w-boron nitride (P6$_3$mc, hexagonal) (+2.4% uniaxial strain along [1-100], other dimensions held) was studied in PBE, where its softest optical mode frequency at q = 0 (negative if unstable) equals 468.6 cm-1, its direction-averaged optical dielectric constant equals 4.645 and its long-wavelength refractive index n$_∞$ averaged over polarisation directions equals 2.155. In the lab, unstrained BN (4-coordinated) shows a refractive index of 2.117 (at 589 nm). In the lab, unstrained BN (cubic) shows an electronic permittivity of 4.5 (polycrystal, 298 K, hot-pressed compact of crystallites, infrared reflectivity oscillator analysis).

InAlAsSb (P3m1) (-0.75% biaxial strain in the (10-10) plane) was studied in PBEsol, where its softest optical mode frequency at q = 0 (negative if unstable) equals 38.78 cm-1.

Within PBEsol, tetragonal silicon disulfide (-4.5% uniaxial strain along [100]) is found to have a softest optical mode frequency at q = 0 (negative if unstable) of 114.7 cm-1.

Within PET-OMat-S (machine-learned potential), NaLaCu$_{10}$ (P6/mmm, hexagonal) is found to have a softest optical mode frequency at q = 0 (negative if unstable) of 67.96 cm-1.

CoNiCu (I4mm, tetragonal) was studied in EAM (force field), where its softest optical mode frequency at q = 0 (negative if unstable) equals 165.9 cm-1.

Within CHGNet 0.3.0 (machine-learned potential), GaAl$_3$N$_4$ (P$\bar{4}$3m, cubic) (at 12 GPa) is found to have a softest optical mode frequency at q = 0 (negative if unstable) of 210.2 cm-1.

Within GFN1-xTB (tight binding), SiGe (Pmma) (+3% biaxial strain in the (010) plane, other dimensions held) is found to have a softest optical mode frequency at q = 0 (negative if unstable) of 93.22 cm-1.

Within PBE+D3(BJ), Mo$_2$SSe$_3$ (P3m1, trigonal) (-0.75% biaxial strain in the (0001) plane) is found to have a softest optical mode frequency at q = 0 (negative if unstable) of 31.93 cm-1.

Ba$_3$Mo$_2$O$_7$ (I4/mmm, tetragonal) was studied in PET-OMAD-S (machine-learned potential), where its softest optical mode frequency at q = 0 (negative if unstable) equals 74.26 cm-1.

Within vdW-DF-cx, CoAuSn$_8$ (C222, orthorhombic) is found to have a softest optical mode frequency at q = 0 (negative if unstable) of 47.98 cm-1.

Ti$_3$InN$_4$ (Pm$\bar{3}$m, cubic) was studied in PBE, where its softest optical mode frequency at q = 0 (negative if unstable) equals 128.3 cm-1.

ZrTiO$_4$ (zirconium titanate) (Cmmm, orthorhombic) (+1.6% biaxial strain in the (100) plane, other dimensions held) was studied in PET-OMAD-S (machine-learned potential), where its softest optical mode frequency at q = 0 (negative if unstable) equals -237.9 cm-1.